First-principles data

We ran MACE-MPA-0 (machine-learned potential) on rhombohedral Co₃Ni in R3̄m and found that its average volume per atom is 10.9 Å³ per atom.
We ran r²SCAN on tetragonal W₅As₄ in I4/m and found that its average volume per atom is 17.0 Å³ per atom.
We ran mBEEF on tetragonal ZrTiSi in P4/nmm and found that its average volume per atom is 17.8 Å³ per atom.
We ran PBEsol on tetragonal YGa₃ in I4/mmm and found that its average volume per atom is 19.1 Å³ per atom.